## reaction Ru(dmbd)(CO)3* → Ru(CH3C(CH2)C(CH2)CH2)(CO)3* + H* on Ru(10-15) precovered with 11.8 H per nm², 1.69 nm² cell, dmbd: 2,3-dimethylbutadiene
harmonic transition-state theory on RPBE//rev-vdW-DF2 results
remark: may be too fast, as any rise to the separated fragments isn't counted
base-10 logarithm of the reaction probability per incident gas molecule at 300 °C, if not blocked by the layer: -28.1